Simulation summary

Within HISS, SrTl2O2 (R-3m, #166) is found to have a computed smallest direct gap of 2.889 eV.

Within mTASK, a (11-20) slab of NaBeP (P-6m2, #187) (film thickness 3.7 Å) (remark: doubtful: the result may have an error that comes from the set-up or the analysis) is found to have a computed smallest direct gap of 3.161 eV.

Within HSE06, a (010) slab of ordered Mg0.5Cd0.5S (Cm, #8) (film thickness 10.2 Å) is found to have a computed smallest direct gap of 3.436 eV.

The (110) surface of Ag2SiAs2 (I-42d) (9.6 Å film) was studied in r2SCAN, where its computed smallest direct gap equals 1.219 eV.

Within GLLB-SC, a 2D slab of matlockite-type PbFI (1 layer thick) is found to have a computed smallest direct gap of 4.595 eV.

The (11-20) surface of UBi2O6 (P-3m1) (5.8 Å film) was studied in HSE06, where its computed smallest direct gap equals 3.224 eV.

Within HSE06, a (010) slab of HgZn2Te3 (Imm2, #44) (film thickness 13.2 Å) is found to have a computed smallest direct gap of 1.747 eV.

Within HISS+SOC, the (001) surface of Lu2Te3 (Fddd) (12.6 Å film) is found to have a computed smallest direct gap of 1.812 eV.

Within HSE06, a (100) slab of Ba2InO3Br (P4/nmm, #129) (film thickness 8.5 Å) is found to have a computed smallest direct gap of 2.964 eV.

A (100) slab of MgCuZn2Se4 (I-42m, #121) (film thickness 11.2 Å) was studied in HSE06, where its computed smallest direct gap equals 2.351 eV.

A (110) slab of FrK2As (Fm-3m, #225) (film thickness 5.9 Å) was studied in HISS, where its computed smallest direct gap equals 0.400 eV.

Within HISS, Pb3SeTe2 (C2/c, #15) is found to have a computed smallest direct gap of 1.153 eV.

Within HISS, the (010) surface of SnGe3 (Imm2) (6.8 Å film, hydrogen-capped) is found to have a computed smallest direct gap of 0.845 eV.

The (11-20) surface of InAl3N2As2 (P3m1) (3.6 Å film) was studied in HSE12s, where its computed smallest direct gap equals 2.838 eV.

A (11-20) slab of RbCdInCl6 (P312, #149) (film thickness 13.3 Å) was studied in HSE06, where its computed smallest direct gap equals 4.666 eV.

RhNbO4 (P2/c) was studied in HISS, where its computed smallest direct gap equals 3.154 eV and its hole effective mass (harmonic mean over directions) equals 1.373 mₑ.